With MACE-MPA-0 (machine-learned potential), we obtain for a neutral C vacancy (next to 6 Ta) in TiTa2NbC4 (R3m) (32-atom cell, from the pure elements) an energy of formation of 0.4 eV.
Calculations on a neutral Ge vacancy (site 4 of 5) in Ge5Si7 (P3m1) (36-atom cell, Si-rich) with DFT-PBE (remark: doubtful: it includes the strain energy of another functional's geometry) yield an energy of formation of 3.1 eV.
With PET-OMat-S (machine-learned potential), we obtain for a neutral Ga vacancy (site 2 of 4) in Ga4Al2P5Sb (P1) (24-atom cell, from the pure elements) an energy of formation of 3.7 eV.
Calculations on a neutral Se vacancy (site 3 of 3) in Hf2Se3Te (P3m1) (24-atom cell, from the pure elements) with PBE+D3(BJ) yield an energy of formation of 4.0 eV.
Calculations on a Se_Pb^{0} center (next to 6 Se) in Pb3CdSe2Te2 (R-3m, rhombohedral) (32-atom cell, from the pure elements) with PET-MAD-S 1.6 (machine-learned potential) yield an energy of formation of 2.3 eV.
With WC, we obtain for the neutral vanadium self-interstitial in VNiSi (F-43m, cubic) (24-atom cell, from the pure elements) (remark: doubtful: it includes the strain energy of another functional's geometry) an energy of formation of 0.0 eV.
With DFT-PBEsol, we obtain for a V_Mg^{0} center in MgTaNbO6 (P-421m, tetragonal) (36-atom cell, from the pure elements) an energy of formation of 9.0 eV.
With DFT-PBEsol, we obtain for an In_Cu^{0} center in InCuGa2O4 (P-6m2, hexagonal) (32-atom cell, from the pure elements) an energy of formation of 0.8 eV.
With DFT (r2SCAN), we obtain for a V_Pt^{0} center (next to 8 Pt and 4 Rh) in Pt5Rh3 (I4/mmm, tetragonal) (32-atom cell, Pt-rich) an energy of formation of 0.9 eV.
Calculations on a V_Al^{0} center (next to 8 Al and 4 Mg) in MgAl3 (Cmmm, orthorhombic) (32-atom cell, Al-rich) with DFT-PBE (remark: doubtful: it includes the strain energy of another functional's geometry) yield an energy of formation of 0.9 eV.
With DFT-PBEsol, we obtain for a neutral Si vacancy in MoNiSi (F-43m) (24-atom cell, from the pure elements) an energy of formation of 2.7 eV.
Calculations on a neutral Pb interstitial in MgPbZr2S6 (Pm) (30-atom cell, from the pure elements) with r²SCAN+SOC (remark: doubtful: it includes the strain energy of another functional's geometry) yield an energy of formation of 0.5 eV.